Calculated properties

| Crystal | Symmetry | Method | Cell parameter a [angstrom] | Unit-cell parameter b [angstrom] | Cell parameter along the c axis [angstrom] |
|---|---|---|---|---|---|
| Al₅Ag | No. 10 | DFT (LDA) | 4.873 | 2.870 | 6.795 |